## Zr2SnPtS8 in C2/m, ultrathin sheet, layer number N = 1
LDA results
electron affinity: 5.72 eV

## ZrSSe, sheet
SCAN results
remark: doubtful
electron affinity: 5.09 eV

## CrOCl, selenium-for-chlorine substitution in a sheet, with 25% selenium
r2SCAN results
remark: doubtful
electron affinity: 5.45 eV

## 1T-SnSe2 in P-3m1, ultrathin sheet, 2 layers thick
r2SCAN+rVV10 results
electron affinity: 5.36 eV
experimental value: SnSe2 (P-3m1): electron affinity = 5.18 eV (n-type)